DFT results

[LDA] Sc2SbS (R-3m): C13 = 75.18 GPa, C33 = 154.7 GPa, C44 = 80.37 GPa, Poisson's ratio ν_H in the Hill approximation = 0.258, v_L (polycrystal) = 5.765 km s⁻¹, transverse wave speed c_T in a polycrystalline solid = 3.290 km s⁻¹
[PBEsol] Ta7Co (I4/mmm): C13 = 167.8 GPa, C33 = 291.8 GPa, C44 = 79.15 GPa, maximum spin magnetic moment on a single atom = 0.536 μ_B, Poisson's ratio ν_H in the Hill approximation = 0.342, v_L (polycrystal) = 4.352 km s⁻¹
[r2SCAN] PbGeSi4N8 (I-4): C13 = 180.2 GPa, C33 = 292.3 GPa, C44 = 156.1 GPa, Poisson's ratio ν_H in the Hill approximation = 0.283, v_L (polycrystal) = 8.325 km s⁻¹, transverse wave speed c_T in a polycrystalline solid = 4.579 km s⁻¹
[r2SCAN] Fe5BGe2 (I4/mcm): C13 = 84.76 GPa, C33 = 284.7 GPa, C44 = 54.53 GPa, maximum spin magnetic moment on a single atom = 2.467 μ_B, Poisson's ratio ν_H in the Hill approximation = 0.293, v_L (polycrystal) = 5.356 km s⁻¹
[r2SCAN] BeCdHgS3 (P3m1): C13 = 50.35 GPa, C33 = 143.7 GPa, C44 = 17.86 GPa, Poisson's ratio ν_H in the Hill approximation = 0.377, v_L (polycrystal) = 4.077 km s⁻¹, transverse wave speed c_T in a polycrystalline solid = 1.814 km s⁻¹
[r2SCAN] AuPbTeF (P4/nmm): C13 = 51.04 GPa, C33 = 70.38 GPa, C44 = 22.03 GPa, Poisson's ratio ν_H in the Hill approximation = 0.352, v_L (polycrystal) = 2.951 km s⁻¹, transverse wave speed c_T in a polycrystalline solid = 1.411 km s⁻¹
[PBEsol] GaB2NP2 (P3m1): C13 = 55.92 GPa, C33 = 404.6 GPa, C44 = 107.5 GPa, Poisson's ratio ν_H in the Hill approximation = 0.188, H_V (empirical estimate) = 19.90 GPa, v_L (polycrystal) = 9.301 km s⁻¹
[r2SCAN] Na2Li2CaBi2 (R-3m): C13 = 15.04 GPa, C33 = 40.39 GPa, C44 = 18.35 GPa, Poisson's ratio ν_H in the Hill approximation = 0.203, v_L (polycrystal) = 3.386 km s⁻¹, transverse wave speed c_T in a polycrystalline solid = 2.066 km s⁻¹